Computed values

r²SCAN run on C on O's site with added H near the interface of amorphous HfO2 on amorphous InGaZnO4, 0.9 Å into the amorphous InGaZnO4 from interface 1 (remark: one site in one model; includes a wider rearrangement of the stack; an unsure charge correction; not checked against measurements) finished: H binding energy relative to interstitial H 5.8 Å into a-InGaZnO₄, positive if bound, EF at the CBM of a-InGaZnO₄ = -0.28 eV